DFT results

alpha-Sn (#227), (001) surface, 13.1 Å film, hydrogen-capped / PBEsol / ionization potential 4.6 eV
ordered W<sub>0.25</sub>Mo<sub>0.75</sub>N (#187), phosphorus-for-nitrogen substitution (next to 3 Mo and 3 W), 1 in 16 / PBEsol / DOS near E<sub>F</sub> (about ±0.4 eV) 0.420 states/eV per atom